When a surface Ru atom (bonded to 9 Ru, and to O of the adsorbate; level with the adsorbate-free surface's top heavy atom; one of 5 alike) beside reacted RuO4 (split into O2Ru (on Ru) and 2 × O (on Ru)) on bare Ru(0001) (coverage 0.99 per nm²) is calculated with r2SCAN+rVV10 (remark: other products may be lower), the shortest bond length Ru-Ru is 2.56 Å, the longest bond length Ru-Ru is 2.86 Å and the bond length Ru-O (to the adsorbate) is 1.97 Å.